When a Re_Mo center in CrMo2 (P-3m1) (site fraction 1/18) is calculated with SevenNet-0 (machine-learned potential), the substitution energy is -0.40 eV.

When a Ni_S center in InS (Pnnm) (site fraction 1/16) is calculated with r²SCAN, the substitution energy is 2.92 eV.

When a Tl_Sn center in rock-salt SnSe (Fm-3m) (site fraction 1/16) is calculated with HSE06 (remark: doubtful: it includes the strain energy of another functional's geometry), the substitution energy is 0.05 eV.

When Sn substituting for Nb in A15 Nb3Ge (Pm-3n) (1 in 24) is calculated with r²SCAN, the substitution energy is 0.38 eV.

We ran vdW-DF-cx on a Ti_Nb center (site 1 of 4) in IrWNb6 (Amm2) (site fraction 1/24) (remark: doubtful: it includes the strain energy of another functional's geometry) and found that its substitution energy is 0.08 eV.

When an Ag_Sn center (site 1 of 2) in SnS2 (R-3m) (site fraction 1/12) is calculated with r²SCAN (remark: doubtful: it includes the strain energy of another functional's geometry), the substitution energy is 2.88 eV.

We ran PBEsol on Sn substituting for Sb in Zr5FeSb3 (P63/mcm) (1 in 12) and found that its substitution energy is 0.27 eV.

When a Fe_Mg center in cubic Mg3N2 (site fraction 1/24) is calculated with PBEsol, the substitution energy is 2.46 eV.

When a Pb_Ga center in GaIn3NAs3 (P1) (site fraction 1/4) is calculated with PET-OMat-S (machine-learned potential), the substitution energy is 1.14 eV.

When a W_Al center in A15 AlNb3 (Pm-3n) (site fraction 1/8) is calculated with OFR2 (remark: doubtful: it includes the strain energy of another functional's geometry), the substitution energy is 0.19 eV.

When an Y_Zr center in Zr2Be17 (R-3m) (site fraction 1/4) is calculated with r²SCAN, the substitution energy is 1.05 eV.

When Pb substituting for Al in ScTiCu4GaAl (P4/mmm) (1 in 4) is calculated with PET-MAD-S 1.6 (machine-learned potential), the substitution energy is 1.76 eV.

When an Al_Ge center (5-fold site) in Zn4CaGe3 (P4/mmm) (site fraction 1/12) is calculated with r2SCAN+SOC, the substitution energy is 0.09 eV.

When Na substituting for Mg in MgMoN2 (P63/mmc) (1 in 8) is calculated with LDA (remark: doubtful: it includes the strain energy of another functional's geometry), the substitution energy is 2.07 eV.

When a Ga_Ge center in Ta2HfGe2 (P4/mbm) (site fraction 1/12) is calculated with r²SCAN, the substitution energy is -0.15 eV.

When a Pb_Ga center (site 4 of 4) in Al3Ga4InSb8 (R3m) (site fraction 1/16) is calculated with r²SCAN, the substitution energy is 1.25 eV.

When Mo substituting for W in WN2 (Fd-3m) (1 in 8) is calculated with LDA (remark: doubtful: it includes the strain energy of another functional's geometry), the substitution energy is 0.42 eV.

When a Cd_In center (next to 2 Ga and 10 In) in GaIn6 (C2/m) (site fraction 1/24) is calculated with OFR2 (remark: doubtful: it includes the strain energy of another functional's geometry), the substitution energy is 0.18 eV.

When Ga substituting for Zn in Sr4Zn (Pm-3m) (1 in 8) is calculated with BEEF-vdW, the substitution energy is -0.31 eV.

We ran LDA on a Zn_Ga center (site 3 of 6) in Ga6TeSe2S3 (P3m1) (site fraction 1/18) (remark: doubtful: it includes the strain energy of another functional's geometry) and found that its substitution energy is 0.49 eV.

When an As_Sb center in Au3Sb2 (Ibam) (site fraction 1/12) is calculated with PBEsol, the substitution energy is 0.38 eV.

We ran PET-MAD-S 1.6 (machine-learned potential) on Ga substituting for Al (site 2 of 2) in Sr3LaTaAl3O12 (Amm2) (1 in 6) and found that its substitution energy is 3.26 eV.

We ran PET-OMat-S (machine-learned potential) on a Ta_Ti center in Co7Ti4Ge6 (Im-3m) (site fraction 1/8) and found that its substitution energy is 0.83 eV.

When Hf substituting for Cr in L12 CrPt3 (Pm-3m) (1 in 8) is calculated with PBEsol, the substitution energy is -3.07 eV.

When a Cl_F center in RbH2OF (Pnma) (site fraction 1/8) is calculated with PBEsol, the substitution energy is 1.90 eV.

When an Ag_Sb center (3-fold site) in Sb4Te3 (R-3m) (site fraction 1/16) is calculated with HSE06 (remark: doubtful: it includes the strain energy of another functional's geometry), the substitution energy is 1.24 eV.

We ran LDA on a Sb_Si center in Zr2Si (I4/mcm) (site fraction 1/8) (remark: doubtful: it includes the strain energy of another functional's geometry) and found that its substitution energy is 0.66 eV.

We ran PET-OMat-S (machine-learned potential) on a Se_S center (site 4 of 5) in Mo2Sn2S7Te (Cm) (site fraction 1/28) and found that its substitution energy is 0.20 eV.

When a Zr_Ti center in TiHf2GeO8 (Pmmm) (site fraction 1/4) is calculated with PBEsol, the substitution energy is -0.96 eV.

When a Mn_Co center in Al2Cu2Co (I4mm) (site fraction 1/5) is calculated with HSE06 (remark: doubtful: it includes the strain energy of another functional's geometry), the substitution energy is 0.53 eV.

When a Ga_Ge center in Nb4GeC2Sb (P-6m2) (site fraction 1/4) is calculated with r2SCAN+rVV10, the substitution energy is 0.21 eV.

When a Ta_Zr center (site 2 of 2) in Zr3Y4O12 (P-1) (site fraction 1/6) is calculated with BEEF-vdW (remark: doubtful: it includes the strain energy of another functional's geometry), the substitution energy is 3.23 eV.